Calculated properties

SiO$_2$ (amorphous, Si:OH = 6:1, model formula Si$_{36}$O$_{75}$H$_6$), reaction Si-OH + HCl → Si-Cl + H2O of one molecule with one Si-OH bond, at one 1.62 Å bond picked for a low product, with the attacked Si bonded to 4 O, and the leaving O to 1 H and 1 Si at an angle of 124° to the bond; r²SCAN on r²SCAN+rVV10 geometries (remark: not checked against measurements; the glass is a bond-switching model); energy of the molecule beside the bond before it reacts (relative to the free gas and the empty glass) -0.01 eV
model native oxide of W: a-WO$_3$, 4.1 OH nm⁻², reaction C2H3O2* + H2O → AcOH + OH* at a full inhibitor layer of acetic acid (bound by AcOH + OH* → C2H3O2* + H2O; 3.4 per nm²), 1.46 nm² cell; optB88-vdW//r²SCAN+rVV10 (remark: r2SCAN+rVV10 missed its lab check on layers' densities and losses; a higher saddle may lie on the way; one patch of a glass that a learned potential made; other bonds change too); activation barrier (from the adsorbed state) 1.80 eV
glassy In$_2$O$_3$, In atom (with a share of the trapped electrons; neighbours O at 2.11, 2.20, 2.21 and 2.22 Å; nearest metal In at 3.11 Å; 1.69 Å from the defect) at an O vacancy (charge 0; the missing O was bonded to 3 In; nearest metals In at 1.7 Å, In at 2.0 Å, In at 2.6 Å, In at 3.8 Å and In at 3.8 Å); LAK ΔSCF on r²SCAN geometries (remark: not checked against measurements; a learned potential made the glass; it may ionize in a larger cell); core-level In 3d binding-energy shift (relative to its element's mean in the defect-free film) -0.31 eV
HfCl$_4$ adsorbed on fluorinated rutile GeO$_2$(110) with 5.6 terminal and 5.6 bridging F per nm², coverage 0.93 per nm², intact; r²SCAN+rVV10; net Bader charge on the adsorbate 0.06 e; vacuum level shift on adsorption 0.65 eV
hydroxylated monoclinic ZrO$_2$(-111) facet bearing 4.5 bridging OH groups per square nanometer, reaction O-H* + Ru(PhEt)(Et-chd) → O-Ru(PhEt)(Et-chd·H)* (Ru(PhEt)(Et-chd) = (1-ethyl-1,4-cyclohexadiene)(ethylbenzene)ruthenium), 1.33 nm² cell, gas at 10 Pa; transition-state theory on r²SCAN+rVV10 (remark: this method missed its lab check on sticking probabilities; a lower path may exist; the product can fall back, so it assumes a further step that takes 1 s; with estimated vibrations); log10 of the net rate per site in s⁻¹, ignoring competing reactions (150 °C) -12.6; log10 of the net rate per site in s⁻¹, ignoring competing reactions (250 °C) -13.1; log10 of the net rate per site in s⁻¹, ignoring competing reactions (350 °C) -13.5; log10 of the net rate per site in s⁻¹, ignoring competing reactions (450 °C) -13.8
molecule of O$_2$ occupying an interstice of the amorphous Ga$_2$O$_3$ network, at a site beside a void where it rests at charge 0 as a triplet O2 molecule, with O bonded to no metal, and O bonded to no metal, Fermi level at the conduction band minimum, against O2 gas; DD-PBE0 (remark: a learned potential made the glass; not checked against measurements, and a related check on crystals missed; without dispersion; one site in one model); formation energy (charge 0) 0.57 eV; formation energy (charge -1) -1.04 eV; formation energy (charge -2) -2.33 eV
gaseous BO, name: boron monoxide; ωB97X-D3(BJ); zero-point energy 0.120 eV; harmonic wavenumber 1941 cm-1
Ti(OiPr)4 adsorbed on bare α-Al2O3(0001), coverage 0.73 per nm², intact; HSE06-D3//r²SCAN+rVV10 (remark: not checked against measurements); adsorption energy (negative if bound) -5.44 eV
Ru(0001)-supported In6 cluster, lowest form found, unreacted with the surface; r²SCAN+rVV10 (remark: this method missed its lab check; a larger cell may hold a lower, longer shape); binding energy per atom against free atoms (positive if bound) 3.70 eV; energy to split into adsorbed clusters of 4 and 2 atoms 0.56 eV; energy to split into adsorbed clusters of 3 and 3 atoms 0.41 eV
Si0.5Ge0.5(100)-(2×1), with one H on each dimer atom, then modified (H replaced by F: 4.9 per nm²), recoil ejection of SiF3 from the surface, kick along the outward normal to the group SiF3 as a whole, which has 1 Si-Ge bond to the surface and whose Si lies 0.89 Å below the highest atom, 1.22 nm² cell at 0 K; r²SCAN molecular dynamics (remark: not checked against measurements); outward kinetic energy left to the SiF3 once it has escaped (estimated after a recoil of 4.057 eV) 0.18 eV; outward kinetic energy left to the SiF3 once it has escaped (estimated after a recoil of 4.346 eV) 0.54 eV
amorphous multicomponent oxide with In, Ga and Zn cations in a mole ratio of 3:1:2, O atom (bonded to 3 In and 1 Zn; 3.38 Å from the defect) at interstitial H (charge -1; as a hydroxyl; nearest metals Zn at 2.2 Å, In at 2.4 Å, In at 2.6 Å, In at 2.7 Å and Ga at 3.0 Å); r²SCAN (remark: such values missed their lab check; a learned potential made the glass; metals trap two of the electrons, and in HSE06 such forms are almost never as stable as charge +1); quadrupole coupling C_Q of ¹⁷O -2.06 MHz; field-gradient asymmetry η 0.40
amorphous InGaZnO4 (cooled at 3 K/ps), O atom (bonded to 1 In, 1 Ga and 1 Zn at 1.87 to 2.12 Å), defect-free, quenched sample 3; r²SCAN with semicore states (remark: such values missed their lab check; a learned potential made the glass); quadrupole coupling C_Q of ¹⁷O 3.37 MHz
Si$_3$N$_4$(0001) (β phase, NH$_2$: 6.0 nm⁻², NH: 6.0 nm⁻²), surface N atom (bonded to 2 H and Si, and to In of the adsorbate; donating 2 H bonds to N; 0.1 Å below the adsorbate-free surface's top heavy atom) beside intact adsorbed InCl3, coverage 0.67 per nm²; r²SCAN ΔSCF on r²SCAN+rVV10 geometries (remark: its lab check passed, but had no case like this); core-level N 1s binding energy (from the vacuum level of the adsorbate-free surface, calibrated to one measured line) 402.86 eV; core-level N 1s binding-energy shift (relative to the substrate's own line) 2.44 eV; initial-state part of the N 1s shift (relative to the substrate's own line) 2.02 eV; final-state (screening) part of the N 1s shift (relative to the substrate's own line) 0.42 eV
amorphous HfO$_2$ with 6.7×10¹⁴ OH/cm², reaction O-H* + PH2(tBu) → O-PH(tBu)* + H2 (PH2(tBu) = (tert-butyl)phosphine), 1.19 nm² cell, gas at 10 Pa; transition-state theory on ωB97M-V//r²SCAN+rVV10 (remark: r2SCAN+rVV10 missed its lab check on sticking probabilities; one patch of a glass that a learned potential made; other bonds change too; with estimated vibrations); log10 of the net rate per site in s⁻¹, ignoring competing reactions (150 °C) -17.6; log10 of the net rate per site in s⁻¹, ignoring competing reactions (250 °C) -14.4; log10 of the net rate per site in s⁻¹, ignoring competing reactions (350 °C) -12.3; log10 of the net rate per site in s⁻¹, ignoring competing reactions (450 °C) -10.7
amorphous multicomponent oxide with In, Ga and Zn cations in a mole ratio of 2:1:2, O atom (neighbours Ga at 1.81 Å (which has 4 O), Ga at 1.88 Å (5 O), Zn at 1.93 Å (5 O)), defect-free, quenched sample 3, 1 eV broadening, energy scale calibrated to ZnO's measured peak; r²SCAN with half a core hole (remark: not checked against measurements; a learned potential made the glass); peak cross-section of the O K-edge absorption (1st of 3 peaks) 1.10 Mb; peak cross-section of the O K-edge absorption (2nd of 3 peaks) 1.02 Mb; peak cross-section of the O K-edge absorption (3rd of 3 peaks) 0.92 Mb
gas-phase ion-pair formation e⁻ + Ru(NMe2) → Ru⁺ + NMe2⁻ + e⁻; r²SCAN-D4//ωB97X-D3(BJ) (remark: not checked against measurements; an atom's spin-orbit lowering may be too small); thermochemical threshold energy at 0 K 9.41 eV
diamond cubic silicon, boron-manganese pair (B$_{Si}$–Mn$_{i}$), charge 0, spin 2, about Cs symmetry, nucleus: Si with 4 Si at 2.35 to 2.42 Å and 1 Mn at 2.81 Å, 2.81 Å from the atom with the most spin, mean of 2 alike; PBEsol on HSE06 geometries; net spin on the atom (in its Voronoi cell) 0.013 electrons
wurtzite ZnO doped with Ti (2.08% of cation sites), charge-compensated by cation vacancies (2.08% of cation sites), stress-free, one quasi-random Zn46TiO48 cell, single domain; LDA (remark: not checked against measurements); piezoelectric constant e33 1.27 C/m²; piezoelectric constant e31 -0.69 C/m²; piezoelectric constant e15 -0.51 C/m²; piezoelectric constant e31,f of a clamped film -1.34 C/m²
LiIr [P-6m2], (11-20) top surface, current along [0001], single crystal with fully diffuse surfaces; r²SCAN + a Boltzmann size-effect model (remark: not checked against measurements; its bulk resistivity comes from a calculation that missed its lab check); square-wire resistivity at 295 K (5 nm wide) 5040 μΩ cm; square-wire resistivity at 295 K (10 nm wide) 3040 μΩ cm; square-wire resistivity at 295 K (20 nm wide) 2070 μΩ cm
aqueous oxidation of the Si-Si bond of Si(SiH3)(SnH3)(OH)-SiH3 (a cluster model of SiGeSn) by HO2⁻, 3 further explicit waters, etchant at 1 mol/L, multistep oxidation; ωB97M-V/SMD//B3LYP-D4 (remark: this method missed its lab check; a lower path may exist); Gibbs energy barrier at 25 °C (largest rise from the reactants or any minimum reached first) 51.2 kJ/mol; log10 of the Eyring rate per bond in s⁻¹ (25 °C, 1 mol/L of etchant) 3.8; log10 of the second-order Eyring rate constant per bond in L mol⁻¹ s⁻¹ (25 °C, dilute limit) 6.6
SiO$_2$ film on the Si(001) substrate in model 3, model's 10 Si atoms bonded to two O and two Si in the Si in a stack; PBEsol on HSE06 geometries (remark: atoms' shifts narrowly missed their lab check; one small model of the interface; the frozen core made Si's shifts 12% too large in test molecules); mean initial-state Si 2p binding-energy shift (relative to the mean line inside the Si) 0.96 eV; lowest initial-state Si 2p binding-energy shift (relative to the mean line inside the Si) 0.57 eV; highest initial-state Si 2p binding-energy shift (relative to the mean line inside the Si) 1.22 eV
a-SiO$_2$ surface at a coverage of 4.1 OH/nm², band of the symmetric C-H stretch of CH3 bonded to C (one mode per cell) at the reacting site after the step O-H* + Si(nPr)(OMe)3 → O-Si(nPr)(OMe)2* + MeOH, 1.5 nm² cell; r²SCAN+rVV10 (remark: such values missed their lab check in r2SCAN+rVV10; one small patch, and a learned potential made the glass; the product may have lower forms); harmonic wavenumber 3017 cm-1; anharmonic wavenumber (Morse estimate) 2888 cm-1; harmonic wavenumber with D in place of H 2167 cm-1
the gas-phase reaction Ti(NiPr2)(OMe)3 → TiH(OMe)3 + iPrN=CMe2; PBE0-D3(BJ); magnitude of the transition state's imaginary frequency 166 cm-1; C-H distance in the transition state (breaking bond) 1.955 Å; Ti-N distance in the transition state (breaking bond) 2.325 Å; Ti-H distance in the transition state (forming bond) 1.747 Å
Sr- and O-deficient SrTiO$_3$ perovskite (1 V_Sr and 1 V_O in 8 formula units), lowest arrangement found, stress-free, space group Cm, pseudocubic axes a ≤ b ≤ c; PBEsol (remark: the same calculation in r2SCAN+rVV10 missed its lab check; functionals disagree on whether it's polar; the cell is polar, so this may be a frozen ferroelectric's response; omits the quantum motion that keeps real SrTiO3 non-polar); soft-mode frequency along a 188 cm-1; soft-mode frequency along b 188 cm-1; soft-mode frequency along c 81 cm-1; soft-mode share of the ionic permittivity along a 0.16; soft-mode share of the ionic permittivity along b 0.16; soft-mode share of the ionic permittivity along c 0.87